First-principles data

Task: estimate the r2SCAN+rVV10 result for a polar o-phase (Pca21) ZrO₂ (011) film with 8 layers of metal ions and vacuum on both sides (1 by 2 cell, polar axis c, positive face takes up 1 OH⁻ and negative face an equal number of H⁺ per 76 Å² cell) (remark: not checked against measurements; includes the effect of the field from its faces' net charge).
Answer: surface excess stress per side of the slab, parallel to the 5.27 Å cell axis (negative if compressive) -0.58 N/m, excess stress per surface transverse to the 5.27 Å cell edge (positive values tensile) 3.13 N/m and per-face excess shear stress magnitude along the 5.27 Å cell vector 1.07 N/m